Computed values

Within PBE, KCuCl3 (potassium copper trichloride) (space group Pm-3m, #221) (on the lattice of KCdCl3) is found to have a density of states within about 0.2 eV of the Fermi level of 0.475 states/eV per atom and a largest spin moment on one atom of 0.000 μB. Within LDA, WMoO2S2 (space group P-6m2, #187) is found to have a density of states within about 0.2 eV of the Fermi level of 0.116 states/eV per atom.